Computed values

LDA gives ScBiSb2S6 in Cm a volume of 21.7 Å³/atom.

PBEsol predicts that an indium dopant on a zinc site (site 4 of 5) in Mg3Zn5S5Se3 in Pm (1 in 10) has a substitution energy of 1.59 eV.

PBEsol+DMFT predicts that a palladium dopant on an aluminum site in MnAl in Pm-3m (1 in 16) has a largest lasting moment of a d shell in the paramagnet of 2.746 μB and a largest instantaneous moment of a d shell of 3.089 μB.

r2SCAN-L gives a cadmium dopant on an indium site in rock-salt InN (1 in 16) (remark: doubtful: it includes the strain energy of another functional's geometry) a substitution energy of 1.39 eV.